First-principles data

At the r2SCAN+rVV10 level, C14H17NO (P-1, no. 2) shows a NN H–O separation of 0.99 angstrom, a NN C–H separation of 1.08 angstrom, a NN C–N separation of 1.29 angstrom and a minimum C–C interatomic distance of 1.35 angstrom.
According to HSE06, TcCsHCl6 (Cm, no. 8) has a calculated VBM–CBM gap of 3.00 eV.
According to r2SCAN+U, MnZnNa4O6 (C2, no. 5) has a hole mass 3° off the ab-plane normal of 1.4 m0, a mh* (∥ b) of 5.4 m0 and a hole effective mass at 3° from the a axis of 6.6 m0.
According to r2SCAN, Sr2Pt5Si4 (Fmmm) has a per-atom electron population of the occupied Pt(5d) states of 9.0, a barycentre of the filled part of the Pt 5d band referenced to the Fermi energy of -4.34 eV, a per-atom electron population of the occupied Si(3p) states of 3.0 and a barycentre of the filled part of the Si 3p band referenced to the Fermi energy of -4.28 eV.
At the r2SCAN+rVV10 level, Np2MgRb2S6 (C2/m, no. 12) shows a Rb-site Vzz of -6.07 ×10²¹ V/m², an electric field gradient asymmetry η at the rubidium nucleus of 0.08, a size of the Rb NMR quadrupolar coupling CQ of 19.6 MHz, a highest-frequency Rb NQR line of 9.81 MHz, a Mg-site Vzz of -0.38 ×10²¹ V/m² and an electric field gradient asymmetry η at the magnesium nucleus of 0.51.
According to r2SCAN+rVV10, SnLa6Sb2Te3 (C2/m, no. 12) has an elastic modulus c46 of -9.8 GPa.
At the r2SCAN level, WTa (Cm, no. 8) shows an elastic modulus c46 of -0.5 GPa.
According to r2SCAN, RhLuPo (F-43m, no. 216) has an interband contribution to ε2 at 0.5 eV of 12, an interband contribution to ε2 at 0.75 eV of 8.7, an interband contribution to ε2 at 1 eV of 7.8, an interband contribution to ε2 at 1.25 eV of 9.6, an interband contribution to ε2 at 1.5 eV of 9.7 and an interband contribution to ε2 at 2 eV of 12.
According to r2SCAN+rVV10, Np2LaNa3Se6 (C2/m, no. 12) has a NN Np–Se separation of 2.94 angstrom, a NN La–Se separation of 3.00 angstrom and a NN Na–Se separation of 3.01 angstrom.
At the r2SCAN+U level, Li4CrPaO6 (C2) shows a calculated VBM–CBM gap of 3.03 eV.
According to r2SCAN, AuAg3Pd2 (Cmmm, no. 65) has a ⟨V_Bader⟩(Pd) of 16.6 Å3, a ⟨V_Bader⟩(Ag) of 15.6 Å3 and a ⟨V_Bader⟩(Au) of 18.7 Å3.
At the r2SCAN level, Cu2BaF7 (C2/c, no. 15) shows an average QTAIM charge of Ba of 1.77 e, an average QTAIM charge of Cu of 1.61 e and an average QTAIM charge of F of -0.71 e.
According to r2SCAN+U, MgTi4O8 (F-43m) has a conduction-band effective mass of 1.80 m0.
At the r2SCAN level, Ag2PdBa (Cmcm, no. 63) shows a volume-normalised absorption cross-section of a small spherical particle in water over 400–700 nm of 24 μm²/μm³ and a volume-normalised absorption cross-section of a small spherical particle in water over 700–1350 nm of 7.7 μm²/μm³.
At the r2SCAN level, Al7Mn5Zr (Cm, no. 8) (remark: metallic, and in good metals electrons carry most of the heat) shows a ratio of bulk modulus to shear modulus of 1.29, a longitudinal elastic wave velocity (vl) of 6.44 km s⁻¹, a shear-wave speed cs of 3.98 km s⁻¹, an average speed of sound of 4.39 km s⁻¹, a Debye temperature θD of 531 K and a glass limit of κ_lat of 1.3 W m⁻¹ K⁻¹.
According to r2SCAN+rVV10, SbTe5 (P2/m, no. 10) has an interband contribution to ε2 at 3 eV of 6.6 and an interband contribution to ε2 at 5 eV of 1.9.
According to r2SCAN, GaPtNb (F-43m, no. 216) has a mean atomic volume of 18.2 Å³ per atom.
According to r2SCAN, ZrCuSi (Pnma) has a DOS at the Fermi level of 0.39 per eV per atom.
According to r2SCAN, double perovskite barium ytterbium niobate has a per-atom electron population of the occupied Nb(4d) states of 2.6, a niobium 4d band centre (filled states only, valence band top at zero) of -3.85 eV, a per-atom electron population of the occupied O(2p) states of 5.1 and an oxygen 2p band centre (filled states only, valence band top at zero) of -2.32 eV.
According to r2SCAN, Ag2Pt2Ca7 (Imm2, no. 44) has a per-atom electron population of the occupied Pt(5d) states of 9.5, a barycentre of the filled part of the Pt 5d band referenced to the Fermi energy of -3.02 eV, a per-atom electron population of the occupied Ag(4d) states of 9.9 and a barycentre of the filled part of the Ag 4d band referenced to the Fermi energy of -5.17 eV.
At the r2SCAN shifted to the HSE06 gap level, PuPaMgO6 (P-31c, no. 163) shows a static refractive index n(0) of 2.15, a high-frequency relative permittivity of 4.61, a refractive index at a wavelength of 589 nm of 2.22, an optical birefringence (λ → ∞) of 0.038, a birefringence at 589 nm of 0.041 and an Abbe number Vd of 19.
At the r2SCAN level, CdCu4Yb (F-43m, no. 216) shows an average QTAIM charge of Yb of 1.36 e, an average QTAIM charge of Cu of -0.32 e and an average QTAIM charge of Cd of -0.06 e.
According to r2SCAN, S2ICl (P-1) has a r2SCAN Eg w/o SOC of 1.41 eV.
According to r2SCAN, the 193Ir Mössbauer spectrum of In2Ir3La5 (I2_13, no. 199) has a δIS (Ir, rel. to Ir metal) of 1.86 mm/s.
According to r2SCAN+rVV10, NaTcCl5 (C2/c) has an electron density-of-states effective mass of 5.5 m0, a conduction-band effective DOS at 300 K of 3.2e+20 cm⁻³, a separation between the lowest conduction band and the next one of the same spin of 0.00 eV, a hole eff. mass of 2.1 m0, a mdh* of 2.2 m0 and an effective valence band density of states (300 K) of 8.4e+19 cm⁻³.
At the r2SCAN level, SnAu3Ag4 (Immm, no. 71) shows a PDOS(EF) of silver 4d orbitals per eV per atom of Ag of 0.051, a PDOS(EF) of gold 5d orbitals per eV per atom of Au of 0.082, a PDOS(EF) of tin 5s orbitals per eV per atom of Sn of 0.13 and a PDOS(EF) of tin 5p orbitals per eV per atom of Sn of 0.59.
According to r2SCAN+SOC, ScLaO2S (P4mm, no. 99) has a valence-band spin splitting of 0.00 meV and a CB spin splitting of 0.00 meV.
At the r2SCAN level, U2C2S (C2/c, no. 15) shows a minimum C–C interatomic distance of 1.37 angstrom, a NN U–C separation of 2.26 angstrom and a NN U–S separation of 2.86 angstrom.
At the r2SCAN+rVV10 level, SnPd2O6 (C2/m, no. 12) shows a b-axis electron effective mass of 1.1 m0, an electron effective mass at 9° from c* of 1.1 m0 and an electron effective mass along a direction 9° from [100] of 2.0 m0.
According to HSE06, Ca3ZnAl4O10 (Pca21) has a calculated VBM–CBM gap of 5.38 eV.
At the r2SCAN+U level, Mn2FrP6O18 (C2/m, no. 12) shows a ⟨V_Bader⟩(Fr) of 45.1 Å3, a ⟨V_Bader⟩(Mn) of 8.7 Å3, a ⟨V_Bader⟩(P) of 2.9 Å3 and a ⟨V_Bader⟩(O) of 16.6 Å3.
According to r2SCAN, RhLaAs (P-6m2, no. 187) has a modulus of rigidity of 29.7 GPa, an E-modulus of 81.6 GPa, a lateral contraction ratio ν of 0.37, a ρ_calc of 7.96 g/cm³, a modulus of hydrostatic compression of 104 GPa and a universal elastic anisotropy (AU) of 0.70.